Simulation summary

## BaFe(AsO₄)₂ (space group C2/m)
r2SCAN+U results
crystallographic density Dx: 4.60 g cm⁻³

## Cs₂BaTa₆O₃Br₁₅ (space group P-31c)
r2SCAN+rVV10 results
crystallographic density Dx: 6.20 g cm⁻³

## Cs₃Ti₂Br₉ (space group Cmc2₁)
r2SCAN+U+rVV10 results
crystallographic density Dx: 4.33 g cm⁻³

## Ca₂LaCu (space group P4mm)
r²SCAN results
crystallographic density Dx: 3.61 g cm⁻³

## CsBC₂F₈ (space group P2₁/m)
r²SCAN results
crystallographic density Dx: 2.95 g cm⁻³

## CaAgGa₆ (space group P4/mmm)
r²SCAN results
crystallographic density Dx: 5.98 g cm⁻³

## Sr2SnVO6 (space group P21/c)
r2SCAN+U results
crystallographic density Dx: 5.90 g cm⁻³

## NaCu₄Sb₂ (space group R-3m)
r²SCAN results
crystallographic density Dx: 6.55 g cm⁻³

## Ba₂AgGa₄Sn₃ (space group P-4m2)
r²SCAN results
crystallographic density Dx: 6.46 g cm⁻³

## CsCaVS₄ (space group P2₁/m)
r2SCAN+rVV10 results
crystallographic density Dx: 3.04 g cm⁻³

## CrAu₆Al₂ (space group Fmmm)
r²SCAN results
crystallographic density Dx: 14.4 g cm⁻³

## Ti₄CoSi (space group P4/mcc)
r²SCAN results
crystallographic density Dx: 5.10 g cm⁻³

## ZrCu (space group Cm)
r²SCAN results
crystallographic density Dx: 7.40 g cm⁻³
expt.: ZrCu (amorphous): density = 7.3 g/cm³ (melt-spun metallic glass ribbon)

## In₃HfF₇ (space group Cm)
r²SCAN results
crystallographic density Dx: 4.97 g cm⁻³

## SrMgBi₂ (space group P4/nmm)
r2SCAN+rVV10 results
crystallographic density Dx: 6.96 g cm⁻³

## CsNbV₂O₈ (space group P2₁/m)
r²SCAN results
crystallographic density Dx: 3.68 g cm⁻³